Within r2SCAN+D4, trigonal ZnMg2O3 (P-3m1, no. 164) (-2.4% biaxial strain in the (0001) plane) is found to have an energy relative to the unstrained cell of 14.19 meV/atom and a mean in-plane stress, positive in tension of -10.50 GPa.